Computed values

DFT-PBEsol run on Hf0.5Zr0.5O2 (polar orthorhombic Pca2₁) doped with Sr on 3.12% of the cation sublattice and charge-balanced by vacancies on 1.56% of O sites, (001) film at +1% biaxial strain, one quasi-random Zr16Hf15SrO63 cell, uniform polarization reversal through the tetragonal structure (remark: not checked against measurements) finished: energy barrier for polarization reversal = 54.1 meV per formula unit, ΔE(reversed − initial), same dopant site occupancy = 22.9 meV per formula unit, half the switched polarization along c = 46.1 μC/cm2
DFT-r2SCAN run on amorphous In-Ga-Zn oxide (In:Ga:Zn = 3:2:1), Ga atom (neighbours O at 1.79, 1.83 and 1.90 Å; H at 1.68 Å; nearest metal Ga at 2.89 Å; 1.68 Å from the defect) at an O vacancy holding one H (charge +1; as H on metal; the missing O was bonded to 2 In and 2 Ga; nearest metals Ga at 1.8 Å, Ga at 2.1 Å, In at 2.5 Å, In at 2.6 Å and In at 3.6 Å) (remark: such values missed their lab check; a learned potential made the glass) finished: gallium-71 quadrupolar coupling C_Q = -25.4 MHz, ηQ = 0.52
harmonic transition-state theory on optB88-vdW//rev-vdW-DF2 run on reaction MoO2(acac)2* → MoO2(CH3C(O)CHC(CH2)O)(acac)* + H* on Mo(321) precovered with 5.4 CO per nm², 1.67 nm² cell, acac: acetylacetonate (remark: the same calculation in rev-vdW-DF2 missed its lab check on clean surfaces' barriers; the surface itself rearranges; the layer rearranges into a higher form than its reference, and a lower one may exist; may be too fast, as any rise to the separated fragments isn't counted) finished: log₁₀ of the forward rate constant kf (s⁻¹) at 200 °C = 2.9, log₁₀ of the forward rate constant kf (s⁻¹) at 300 °C = 4.6, log₁₀ of the forward rate constant kf (s⁻¹) at 400 °C = 5.9, decadic logarithm of the reactive sticking coefficient at 300 °C in the absence of blocking by the layer = 0.0
r2SCAN+rVV10//rev-vdW-DF2 run on reaction Rh(EtCp)(chd)* → Rh(chd)* + (EtCp)* on Rh(211) precovered with 7.9 O per nm², 1.78 nm² cell, chd: 1,3-cyclohexadiene (remark: the same calculation in rev-vdW-DF2 missed its lab check on clean surfaces' barriers; the layer rearranges into a higher form than its reference, and a lower one may exist; an adsorbate's ring lies on the surface, and has nearly left its metal; a lower path may have been missed; the slab's lower magnetic state isn't used) finished: activation barrier relative to the adsorbed reactant = 0.47 eV
ωB97X-D3(BJ) run on the reactant complex of the gas-phase protolysis RhCl(CO)2 + CH3SH → Rh(CH3S)(CO)2 + HCl, singlet finished: ΔS(298 K, 1 bar) relative to separated reactants = -167.8 J/(mol K), sum of Hirshfeld atomic charges Σq over the fragment from reactant 1 = -0.25 e
DFT-r2SCAN run on amorphous gallium zinc oxide with an atomic Ga:Zn ratio of 5:1, Zn atom (bonded to 4 O; to 6 O without the defect; 2.51 Å from the defect) at an O vacancy (charge +2; the missing O was bonded to 2 Ga and 2 Zn; nearest metals Ga at 2.2 Å, Ga at 2.4 Å, Zn at 2.5 Å, Zn at 2.8 Å and Ga at 3.4 Å) (remark: not checked against measurements; a learned potential made the glass; without the cell's charged background, about 0.2 eV higher per unit of positive charge; with the core hole its sign may differ) finished: ΔEB(Zn 1s, initial state) with respect to the pristine-film Zn average = 1.18 eV, initial-state chemical shift of the Zn 1s XPS binding energy from the same atom's defect-free value = 1.10 eV
DFT-r2SCAN run on amorphous indium gallium oxide with an atomic In:Ga ratio of 3:1, O atom (bonded to 3 In and 1 Ga; 3.78 Å from the defect) at an O vacancy holding two H (charge 0; as two H on metals; the missing O was bonded to 3 In and 1 Ga; nearest metals In at 2.1 Å, Ga at 2.2 Å, In at 2.3 Å, In at 2.4 Å and In at 3.3 Å) (remark: such values missed their lab check; a learned potential made the glass) finished: ¹⁷O quadrupolar coupling constant C_Q = 1.74 MHz, ηQ = 0.55
RPBE//r2SCAN+rVV10 run on uncovered Co(0001) surface, reaction TiCl2* → TiCl* + Cl* (further dissociation; following TiCl4 → TiCl3* + Cl* and then TiCl3* → TiCl2* + Cl*; the grafted Ti is bonded to four Co of the surface), 0.84 nm² cell (remark: not checked against measurements) finished: ΔE‡ = 0.47 eV, Ea,rev = 0.07 eV